First-principles data

With DFT-PBE, we obtain for D022 hafnium trialuminide a (ρλ)_ab of 15.04 10⁻¹⁶ Ω m² and a ρ × λ parallel to the c axis of 15.86 10⁻¹⁶ Ω m².
With DFT-PBE, we obtain for TaNbCN [Pmm2] a density of states within about 0.2 eV of the Fermi energy of 0.529 states/eV per atom.
With DFT-PBEsol, we obtain for NbTaAgLiO₆ [R3] an electron effective mass m* of 1.29 m_0.
Calculations on Pb₅Ge₂Si₅ [P3m1] (under 4 GPa pressure) with DFT (LDA) yield an atomic volume of 24.4 Å^3/atom.